crystal  theory  valence offset (film less substrate) [eV]  conduction offset (film less substrate) [eV]
BiFeO3(11-20) [R3c]/InGaP2(112) [P-4m2] [zincblende (110)] heterojunction  r²SCAN+rVV10 with HSE06 band edges  -1.59  0.01